Calculated properties

formula  theory  result
cyclic C(CH2CH3)CH2CH2CH2CHCH adsorbed on the Mo(111) surface  rev-vdW-DF2  closest C(ads)–Mo(surf) contact 2.18 Å; closest H(ads)–Mo(surf) contact 2.06 Å; longest C–C bond in the adsorbed species 1.53 Å; longest carbon-hydrogen bond length in the adsorbate 1.17 Å
CH3N(CH2)NH2 bound to the (001) face of β-Mo2N terminated by both molybdenum and nitrogen  rev-vdW-DF2  closest C(ads)–Mo(surf) contact 2.24 Å; closest N(ads)–Mo(surf) contact 2.27 Å; longest carbon-nitrogen bond length in the adsorbate 1.51 Å; N–N bond distance in the adsorbate 1.48 Å